Simulation summary

According to r2SCAN+rVV10, for its lowest face, ordered Sb2TeSe0.5S1.5 [Pmc21] has a surface energy of 0.24 J/m².

At the PBEsol level, the (001) surface of LaIr2Si2 [I4/mmm] shows a surface energy of 1.5 J/m2.